| compound | case | theory | remark | result |
|---|---|---|---|---|
| gas-phase dissociative electron attachment e⁻ + TiCl4(OMe2) → TiCl4⁻ + Me2O | - | PBE0-D3(BJ)//ωB97X-D3(BJ) | not checked against measurements | 0 K thermochemical limit for the reaction -2.47 eV |
| gaseous RhBr3 | name: rhodium tribromide | B2GP-PLYP-D3(BJ)//ωB97X-D3(BJ) | not checked against measurements; a ground state's spin is unsure; spin-contaminated; an electronic state is unsure | IE_v 9.91 eV |